DFT results

r2SCAN+U gives NiAu₂AlO₆ [C2/c, No. 15] a conduction-band density-of-states effective mass of 4.2 m0, a conduction band effective density of states Nc at 300 K of 2.2e+20 cm⁻³, a gap to the next-higher conduction band in the same spin channel of 0.00 eV, a hole effective mass mp* of 2.6 m0, an effective hole mass for density of states calculations of 4.8 m0 and a NV (300 K) of 2.6e+20 cm⁻³.
r2SCAN+rVV10 gives In₂PaI₄Cl₂ [C2/m, No. 12] a conduction-band density-of-states effective mass of 4.2 m0, a conduction band effective density of states Nc at 300 K of 2.2e+20 cm⁻³, a gap to the next-higher conduction band in the same spin channel of 0.01 eV, an energy separation to the opposite-spin conduction band minimum of 0.49 eV, an effective hole mass for density of states calculations of 15 m0 and a NV (300 K) of 1.4e+21 cm⁻³.
r2SCAN+rVV10 predicts that Pb₃Se₂S [Immm, No. 71] has a conduction-band density-of-states effective mass of 0.41 m0, a conduction band effective density of states Nc at 300 K of 6.6e+18 cm⁻³, an energy separation to the next conduction band of 1.16 eV, a hole effective mass mp* of 0.15 m0, an effective hole mass for density of states calculations of 0.34 m0 and a NV (300 K) of 5e+18 cm⁻³.
r²SCAN predicts that V₃SiS₆ [P6₃/mcm, No. 193] has a conduction-band density-of-states effective mass of 2.3 m0, a conduction band effective density of states Nc at 300 K of 8.8e+19 cm⁻³, a gap to the next-higher conduction band in the same spin channel of 0.32 eV, a hole effective mass mp* of 2.4 m0, an effective hole mass for density of states calculations of 7.5 m0 and a NV (300 K) of 5.1e+20 cm⁻³.
r2SCAN+U+rVV10 gives KCaNiCl6 [C2] a conduction-band density-of-states effective mass of 14 m0, a conduction band effective density of states Nc at 300 K of 1.4e+21 cm⁻³, a gap to the next-higher conduction band in the same spin channel of 1.71 eV, a hole effective mass mp* of 28 m0, an effective hole mass for density of states calculations of 16 m0 and a NV (300 K) of 1.6e+21 cm⁻³.
r²SCAN predicts that Cu3(TeO3)Cl3 [P-1] has a conduction-band density-of-states effective mass of 8.4 m0, a conduction band effective density of states Nc at 300 K of 6.1e+20 cm⁻³, a gap to the next-higher conduction band in the same spin channel of 0.00 eV, a hole effective mass mp* of 22 m0, an effective hole mass for density of states calculations of 11 m0 and a NV (300 K) of 9e+20 cm⁻³.
r2SCAN+U predicts that AlTiW2O8 [P-1] has a conduction-band density-of-states effective mass of 5.0 m0, a conduction band effective density of states Nc at 300 K of 2.8e+20 cm⁻³, a gap to the next-higher conduction band in the same spin channel of 0.24 eV, a hole effective mass mp* of 13 m0, an effective hole mass for density of states calculations of 11 m0 and a NV (300 K) of 8.7e+20 cm⁻³.
r²SCAN predicts that NaMgGa(SO₄)₃ [R3c, No. 161] has a conduction-band density-of-states effective mass of 0.52 m0, a conduction band effective density of states Nc at 300 K of 9.5e+18 cm⁻³, an energy separation to the next conduction band of 2.26 eV, a hole effective mass mp* of 2.4 m0, an effective hole mass for density of states calculations of 2.7 m0 and a NV (300 K) of 1.1e+20 cm⁻³.
r2SCAN+U gives Ba₃Zr₂VO₉ [C2/m, No. 12] a conduction-band density-of-states effective mass of 4.4 m0, a conduction band effective density of states Nc at 300 K of 2.3e+20 cm⁻³, a gap to the next-higher conduction band in the same spin channel of 0.00 eV, a hole effective mass mp* of 5.0 m0, an effective hole mass for density of states calculations of 5.2 m0 and a NV (300 K) of 3e+20 cm⁻³.
r2SCAN+rVV10 gives Sn₄GeSe₆ [Cc, No. 9] a conduction-band density-of-states effective mass of 1.7 m0, a conduction band effective density of states Nc at 300 K of 5.5e+19 cm⁻³, an energy separation to the next conduction band of 0.25 eV, a hole effective mass mp* of 0.46 m0, an effective hole mass for density of states calculations of 1.6 m0 and a NV (300 K) of 5e+19 cm⁻³.
r2SCAN+rVV10 gives Al2SbP [I-42d] a conduction-band density-of-states effective mass of 0.57 m0, a conduction band effective density of states Nc at 300 K of 1.1e+19 cm⁻³, an energy separation to the next conduction band of 0.00 eV, a hole effective mass mp* of 0.59 m0, an effective hole mass for density of states calculations of 0.80 m0 and a NV (300 K) of 1.8e+19 cm⁻³.
r²SCAN gives KTlMgF₄ [I4mm, No. 107] a conduction-band density-of-states effective mass of 3.1 m0, a conduction band effective density of states Nc at 300 K of 1.4e+20 cm⁻³, an energy separation to the next conduction band of 1.65 eV, a hole effective mass mp* of 1.2 m0, an effective hole mass for density of states calculations of 4.8 m0 and a NV (300 K) of 2.6e+20 cm⁻³.
r2SCAN+rVV10 predicts that Sr₃Nd₂UAs₆ [C2/m, No. 12] has a conduction-band density-of-states effective mass of 12 m0, a conduction band effective density of states Nc at 300 K of 1.1e+21 cm⁻³, an energy separation to the next conduction band of 0.13 eV, a hole effective mass mp* of 1.1 m0, an effective hole mass for density of states calculations of 3.0 m0 and a NV (300 K) of 1.3e+20 cm⁻³.
r2SCAN+rVV10 predicts that C₆S₄I₄ [P1̄, No. 2] has a conduction-band density-of-states effective mass of 4.2 m0, a conduction band effective density of states Nc at 300 K of 2.2e+20 cm⁻³, an energy separation to the next conduction band of 0.07 eV, a hole effective mass mp* of 3.2 m0, an effective hole mass for density of states calculations of 4.0 m0 and a NV (300 K) of 2e+20 cm⁻³.
r2SCAN+rVV10 predicts that K₃La₂SmTe₆ [C2/m, No. 12] has a conduction-band density-of-states effective mass of 1.4 m0, a conduction band effective density of states Nc at 300 K of 4.1e+19 cm⁻³, an energy separation to the next conduction band of 0.23 eV, a hole effective mass mp* of 0.72 m0, an effective hole mass for density of states calculations of 1.3 m0 and a NV (300 K) of 3.6e+19 cm⁻³.
r2SCAN+rVV10 gives C₈H₁₈BBr₂NO₂ [P1̄, No. 2] a conduction-band density-of-states effective mass of 12 m0, a conduction band effective density of states Nc at 300 K of 9.9e+20 cm⁻³, an energy separation to the next conduction band of 0.02 eV, a hole effective mass mp* of 44 m0, an effective hole mass for density of states calculations of 15 m0 and a NV (300 K) of 1.4e+21 cm⁻³.